Simulation summary

With HSE06+D3(BJ), we obtain for SnNbS2Se2 in No. 187 (at 0.5 GPa) a volume of 20.4 Å³ per atom.
Calculations on RhWTi2 in No. 123 with PET-OMat-S (machine-learned potential) (remark: without LO-TO splitting) yield a highest zone-center phonon frequency of 315 cm⁻¹.
With GGA-PBEsol, we obtain for BiAg2KCl6 in No. 148 a volume of 30.1 Å³ per atom.
Calculations on Ga3CuP2Te2 in No. 115 with AM05 (remark: without LO-TO splitting) yield a highest zone-center phonon frequency of 339 cm⁻¹.
Calculations on MnMgSe2 in No. 8 with r²SCAN (remark: not the ground state) yield a formation energy of -1.19 eV per atom.
With GGA-PBEsol, we obtain for Pd3V in No. 221 (+2.25% strain along the [111] axis, no transverse cell relaxation) (remark: not the ground state) a net magnetic moment of 0.30 μB per atom.
With r²SCAN, we obtain for LiZn2InO4 in I-42m a formation energy of -1.74 eV per atom.
With PET-OMAD-S (machine-learned potential), we obtain for ZnY2GeN4 in No. 82 a bulk modulus of 136 GPa.
With CAM-B3LYP, we obtain for cubic TiS2 in No. 227 a computed band gap of 2.66 eV. Measurements on TiS2 (CdI2 type, P-3m1) find a band gap of 0.3 eV (single crystal).
With r²SCAN, we obtain for Al4AsS3 in I4/mmm (+1.2% uniaxial strain along [001]) (remark: without LO-TO splitting) a highest zone-center phonon frequency of 286 cm⁻¹.
Calculations on 4H-ZnS (+1% [0001] uniaxial strain) with HSE06+BSE yield a refractive index at 589 nm with excitons of 2.626. Experiment gives unstrained ZnS (zincblende, F-43m) a refractive index of 2.25 (at 10600 nm).
With HSE, we obtain for Zr3N2 in No. 166 (+2.4% [1-100] uniaxial strain) (remark: without LO-TO splitting) a highest zone-center phonon frequency of 491 cm⁻¹.